| formula | case | theory | remark | result |
|---|---|---|---|---|
| substrate-free ZrO2 film 7 cation layers thick, cut parallel to the (011) plane of the monoclinic P21/c crystal | clean slab | r2SCAN+rVV10 | not checked against measurements | mean bond length in cation layer 1 (counted from the face with the higher vacuum level) 2.062 Å; mean bond length in cation layer 2 (counted from the face with the higher vacuum level) 2.125 Å; mean bond length in cation layer 3 (counted from the face with the higher vacuum level) 2.144 Å; mean bond length in cation layer 4 (counted from the face with the higher vacuum level) 2.146 Å; mean bond length in cation layer 5 (counted from the face with the higher vacuum level) 2.141 Å; mean bond length in cation layer 6 (counted from the face with the higher vacuum level) 2.138 Å |
| a free-standing (001) film of 4 cation layers cut from tetragonal (P42/nmc) Hf0.5Zr0.5O2 | indexed on a 3.6 × 3.6 × 5.2 Å cell, Hf and Zr in alternate planes, in-plane lattice relaxed, with areas as cut, bare | r2SCAN+rVV10 | not checked against measurements; the film left that phase as it relaxed, and what it became depends on the search | mean bond length in cation layer 1 (counted from the surface, mean of both faces) 2.066 Å; mean bond length in cation layer 2 (counted from the surface, mean of both faces) 2.117 Å |
| freestanding (010)-oriented HfO2 thin film 8 cation layers thick, cut from the ferroelectric orthorhombic Pca2_1 phase | polar axis [001], no adsorbates | r2SCAN+rVV10 | not checked against measurements | mean bond length in cation layer 1 (counted from the surface, mean of both faces) 2.075 Å; mean bond length in cation layer 2 (counted from the surface, mean of both faces) 2.127 Å; mean bond length in cation layer 3 (counted from the surface, mean of both faces) 2.135 Å; mean bond length in cation layer 4 (counted from the surface, mean of both faces) 2.131 Å |